Simulation summary

compound & symmetry & system & method & remark & result \\
\hline
orthorhombic TiSi & Pnma & Sb impurity, chemical potentials bounded by the elemental phases or spontaneous vacancy formation, competing compounds not considered & DFT-r2SCAN & not checked against measurements & equilibrium interstitial diffusion activation energy Q in the Ti-rich limit, measured from its lowest-energy site 7.86 eV; equilibrium interstitial diffusion activation energy Q in the Si-rich limit, measured from its lowest-energy site 6.25 eV \\
tetragonal WSi$_{2}$ & I4/mmm & Nb impurity, chemical potentials bounded by the elemental phases or spontaneous vacancy formation, competing compounds not considered & DFT-r2SCAN & not checked against measurements; may not be converged with the cell's size; this route is in doubt & equilibrium interstitial diffusion activation energy Q in the W-rich limit, measured from its lowest-energy site 10.25 eV; equilibrium interstitial diffusion activation energy Q in the Si-rich limit, measured from its lowest-energy site 11.18 eV \\
hexagonal TaN & P-62m & Mo impurity, chemical potentials bounded by the elemental phases or spontaneous vacancy formation, competing compounds not considered & PBEsol on r²SCAN geometries & not checked against measurements; may not be converged with the cell's size; this route is in doubt & equilibrium interstitial diffusion activation energy Q in the Ta-rich limit, measured from its lowest-energy site 9.69 eV; equilibrium interstitial diffusion activation energy Q in the N-rich limit, measured from its lowest-energy site 12.37 eV \\
orthorhombic Ni$_{2}$Si & Pnma & V impurity, chemical potentials bounded by the elemental phases or spontaneous vacancy formation, competing compounds not considered & DFT-r2SCAN & not checked against measurements & equilibrium interstitial diffusion activation energy Q in the Ni-rich limit, measured from its lowest-energy site 4.74 eV; equilibrium interstitial diffusion activation energy Q in the Si-rich limit, measured from its lowest-energy site 4.91 eV \\